| Compound | Space group | Case | Method | Remark | Result |
|---|---|---|---|---|---|
| tungsten(IV) sulfide (WS2) | - | free-standing 2D crystal | DFT-PBE | - | electron affinity χ 3.87 eV |
| HfZr2S6 | - | sheet | DFT-PBEsol | - | ionization potential 6.34 eV |
| cubic Al2CaLaO6 | Fm-3m | - | DFT-PBE | without LO-TO splitting | highest optical phonon frequency at Γ 755 cm-1 |
| orthorhombic ordered Sn0.5Ge0.5N | Ima2 | -3% biaxial strain parallel to (010) | PBE0@PBE | - | calculated Eg^dir 2.526 eV |
| tetragonal Al2LuO6Sc | I-42m | - | DFT (LDA) | - | calculated Eg^dir 3.001 eV |
| CoTe | P63/mmc | +1.5% biaxial strain in the (0001) plane, other dimensions held | DFT-PBE | without LO-TO splitting | highest optical phonon frequency at Γ 211 cm-1 |
| monoclinic ordered W0.5Mo0.5O2 | Cm | - | RPBE | doubtful | CBM effective mass 0.66 m_e |
| hexagonal MoN2Ti | P-6 | - | TPSS | - | density of states within about 0.4 eV of the Fermi energy 0.294 states/eV per atom |
| trigonal S2SeZn3 | P3m1 | +3% biaxial strain parallel to (0001) | PET-OMAD-S (machine-learned potential) | - | mean atomic volume 21.1 A^3/atom |
| tetragonal AsBaY | I4/mmm | +2% equibiaxial strain in (110), other strain components zero | DFT-PBE | - | calculated energy gap 0.00 eV |
| L12 TaRh3 | Pm-3m | - | DFT-PBE | doubtful: it includes the strain energy of another functional's geometry | formation enthalpy -0.59 eV/atom |
| monoclinic HfS2Se2Sn | Pm | - | vdW-DF | - | mean atomic volume 27.5 A^3/atom |